Computed values

compound & case & functional & remark & C_Q(¹¹⁵In) [MHz] \\
\hline
amorphous InGaZnO4 of low density (5.24 g/cm³) & In atom (bonded to 5 O; 3.95 Å from the defect) at an O vacancy (charge 0; the missing O was bonded to 2 Ga and 1 Zn; nearest metals Zn at 1.5 Å, Ga at 1.5 Å, Ga at 2.6 Å, In at 3.3 Å and In at 3.8 Å) & LAK on r2SCAN geometries & such values missed their lab check, which had only other elements; a learned potential made the glass; includes a lasting rearrangement of the glass & -270 \\